First-principles data

compound  space group  theory  calculated band gap [eV]
Na4In2Te3  R-3m  r2SCAN+rVV10  1.4
BaNb3O6  R32  DFT-r2SCAN  0.0
ScTi3C4  R-3m  DFT-r2SCAN  0.0
KZn7Pd7TaF48  P1  r2SCAN0  5.1